When Na4Zn4SiCSe2 in I4mm is calculated with PW91 (remark: doubtful: it includes the strain energy of another functional's geometry), the ΔE_mix vs. P4mm Na2Zn2CSe and P4mm Na2Zn2SiSe is -8.000 meV per atom.